With transition-state theory on r2SCAN+rVV10, we obtain for the reaction O-H* + O-SnCl3* → (O)2SnCl2* + HCl (later ligand exchange; following O-H* + SnCl4 → O-SnCl3* + HCl; the grafted Sn is bonded to one O and one OH of the surface) on amorphous SiO2 with 4.1 OH per nm² (1.45 nm² cell) (remark: this method missed its lab check on barriers; one patch of a glass that a learned potential made) a log10 of the rate constant of crossing the barrier in s⁻¹ (100 °C) of 1.2, a log10 of the rate constant of crossing the barrier in s⁻¹ (200 °C) of 3.5, a log10 of the rate constant of crossing the barrier in s⁻¹ (300 °C) of 5.0 and a log10 of the rate constant of crossing the barrier in s⁻¹ (400 °C) of 6.0.